{"formula": "MnMgO2", "sg": "#12", "case": "neutral Mg vacancy, simulation box of 32 atoms", "xc": "HSE06 hybrid DFT", "calculated HOMO-LUMO energy gap ΔE_HL [eV]": 1.648, "net spin magnetisation per cell [μB]": 2, "largest local magnetic moment (spin contribution) [μB]": 4.394}